Simulation summary

K3Th2PuSe6 in C2/m was studied in r2SCAN+rVV10, where its nearest neighbours (Th–Se) equals 2.95 Å, its nearest neighbours (Pu–Se) equals 3.00 Å and its nearest neighbours (K–Se) equals 3.25 Å.
Al2Au4ScCa in R-3m was studied in r2SCAN, where its mean Bader charge (Ca) equals 1.43 e, its mean Bader charge (Sc) equals 1.66 e, its mean Bader charge (Au) equals -1.54 e and its mean Bader charge (Al) equals 1.54 e.
Within r2SCAN, W3TiRb2O12 in C2 is found to have a mean Bader basin volume (Rb) of 29.0 Å³, a mean Bader basin volume (Ti) of 6.8 Å³, a mean Bader basin volume (W) of 8.9 Å³ and a mean Bader basin volume (O) of 14.8 Å³.
MnCoLa2O6 in R-3 was studied in r2SCAN+U, where its field gradient Vzz (La) equals 8.70 ×10²¹ V/m², its field gradient's asymmetry (La) equals 0.00, its quadrupole coupling size (La) equals 43.3 MHz, its highest NQR line (La) equals 9.28 MHz, its field gradient Vzz (Co) equals 10.3 ×10²¹ V/m² and its field gradient's asymmetry (Co) equals 0.00.
HgAg2SCl2 in Cmc21 was studied in r2SCAN+rVV10, where its electron mass (along b) equals 0.32 m_e, its electron mass (along c) equals 0.34 m_e and its electron mass (along a) equals 0.43 m_e.
C12H9ClMnN8 in P-1 was studied in r2SCAN, where its slowest magnon speed equals 0.42 km/s.
Within r2SCAN, GaInZnPd in Cm is found to have an electrons per atom (filled shells, Pd 4d) of 9.4, a band centre from the Fermi level (filled shells, Pd 4d) of -3.60 eV, an electrons per atom (filled shells, Zn 3d) of 10, a band centre from the Fermi level (filled shells, Zn 3d) of -7.78 eV, an electrons per atom (filled shells, In 5s) of 1.2 and a band centre from the Fermi level (filled shells, In 5s) of -6.05 eV.
Within r2SCAN+rVV10, Cs3RbSe2O6 in P-3m1 is found to have an energy above hull of 0.0 meV/atom, a cohesive energy of 3.79 eV/atom and a density of 4.40 g/cm³.
InAg6Sb in P-6m2 was studied in r2SCAN, where its states at the Fermi level equals 0.24 per eV per atom.
Within r2SCAN, In3MgCa2 in Fmmm is found to have a permittivity at 633 nm (ε1) of -9.2 and a permittivity at 633 nm (ε2) of 22.
AgVO3 in P21/m was studied in r2SCAN, where its electrons per atom (filled shells, Ag 4d) equals 9.8, its band centre from the valence band top (filled shells, Ag 4d) equals -1.50 eV, its electrons per atom (filled shells, V 3d) equals 2.9, its band centre from the valence band top (filled shells, V 3d) equals -4.27 eV, its electrons per atom (filled shells, O 2p) equals 4.8 and its band centre from the valence band top (filled shells, O 2p) equals -3.49 eV.
Within r2SCAN+rVV10, RhLa4PSe2 in P2/m is found to have a mean interband ε2 from 800 to 2500 nm of 10.